DFT results

Task: estimate the revPBE result for chromium niobate (space group #65) (+1.5% axial strain in the [010] direction).
Answer: density of states within about 0.2 eV of the Fermi level 0.157 states/eV per atom, spin polarisation near the Fermi level 94.92 % and largest spin moment on one atom 2.785 μB

Task: estimate the PBEsol result for AgMnO$_{2}$ (space group #63) (remark: doubtful).
Answer: density of states within about 0.2 eV of the Fermi level 0.217 states/eV per atom and spin polarisation near the Fermi level 40.84 %

Task: estimate the rSCAN result for CsCl-type TaRu.
Answer: density of states within about 0.2 eV of the Fermi level 1.510 states/eV per atom and mean Fermi velocity 3.398 10⁵ m/s

Task: estimate the LAK result for BiTaS$_{4}$ (space group #187).
Answer: density of states within about 0.2 eV of the Fermi level 0.689 states/eV per atom